Simulation summary

rhombohedral Sc4SbAsS2 in R-3m, No. 166, 1/1 superlattice; HSE12s; DOS within ~0.4 eV of EF: 0.339 states/eV per atom
Zr4RhFe in I422; LAK; DOS within ~0.4 eV of EF: 0.922 states/eV per atom
rhombohedral TiCaSb2 in R-3m, No. 166; vdW-DF; DOS within ~0.4 eV of EF: 0.483 states/eV per atom
rhombohedral ZrScP2 in R-3m, No. 166; HSEsol; DOS within ~0.4 eV of EF: 0.307 states/eV per atom
trigonal Ir2CoSi2 in P-3m1, No. 164; HSE06; DOS within ~0.4 eV of EF: 0.191 states/eV per atom; modulus of rigidity (Hill average): 120.8 GPa; Hill Young's modulus EH: 312.4 GPa; elastic stiffness coefficient c11: 391.2 GPa; elastic stiffness coefficient c12: 180.9 GPa; elastic stiffness coefficient c13: 161.7 GPa
Mo2IrCo in I4/mmm; HSE06; DOS within ~0.4 eV of EF: 0.413 states/eV per atom
La2Pd2Ga4SiGe in Pmn21, 2 + 2 superlattice; PBEsol; DOS within ~0.4 eV of EF: 0.273 states/eV per atom
rhombohedral Ga4AsPSb2 in R-3m, No. 166, 2/2 superlattice; PBEsol; DOS within ~0.4 eV of EF: 0.453 states/eV per atom
tetragonal Zn2Ir2VTiMg2 in P-4m2, No. 115, 1/1 superlattice; SG4; DOS within ~0.4 eV of EF: 0.603 states/eV per atom
cubic PtSi2 in Fm-3m, No. 225; SCAN; DOS within ~0.4 eV of EF: 0.262 states/eV per atom
Zn2SiGeP4 in Pc, 2 + 2 superlattice; LDA; DOS within ~0.4 eV of EF: 0.152 states/eV per atom
orthorhombic Ru3Co3Mo4Nb2 in Pmm2, No. 25, 1/1 superlattice; r²SCAN; DOS within ~0.4 eV of EF: 1.022 states/eV per atom
monoclinic FeLaC2 in Cc, No. 9; PBEsol; DOS within ~0.4 eV of EF: 0.620 states/eV per atom; spin polarisation in the vicinity of the Fermi level: -52.53 %; maximum site-projected spin moment: 0.946 μB
trigonal AlCuNiHf in P-3m1, No. 164; r²SCAN; DOS within ~0.4 eV of EF: 0.427 states/eV per atom
tetragonal AlW2Nb in P4/mmm, No. 123; LDA; DOS within ~0.4 eV of EF: 0.756 states/eV per atom
orthorhombic ordered MoSi0.5Ge1.5 in Amm2, No. 38; PBEsol; DOS within ~0.4 eV of EF: 0.216 states/eV per atom; modulus of rigidity (Hill average): 157.2 GPa; Hill Young's modulus EH: 369.3 GPa; ω_max(Γ) of the simulation cell: 339.5 cm⁻¹; Poisson's ratio νH in the Hill approximation: 0.175; longitudinal sound velocity vl (polycrystalline): 6.893 km s⁻¹